Calculations on MgZnTe2 (P3m1, no. 156) ((0001) biaxial strain, ε = -0.8%) with PBE+D3(BJ) yield a volume of 30.2 Å³ per atom.